DFT results

amorphous Al₂O₃ with 7.2 OH/nm², MoO2Cl2 adsorbed on a full inhibitor layer of iodoethane (bound by EtI + H* → C2H5* + HI; 4.5 per nm²), less one molecule per cell,, 1.11 nm² surface unit cell
functional: ωB97M-V//r2SCAN+rVV10
remark: not checked against measurements; one patch of a glass that a learned potential made; the slab has a lower form
energy of molecular adsorption, with negative values meaning bound: -1.23 eV

amorphous SiO₂ with 4.1 OH/nm², tetrakis(tert-butoxo)hafnium adsorbed on a full inhibitor layer of (dimethylamino)trimethylsilane (bound by SiMe3(NMe2) + H* → SiC3H9* + C2H7N; 2.8 per nm²), less one molecule per cell,, 1.45 nm² surface unit cell
functional: r2SCAN+rVV10
remark: not checked against measurements; one patch of a glass that a learned potential made; the slab has a lower form
energy of molecular adsorption, with negative values meaning bound: -0.96 eV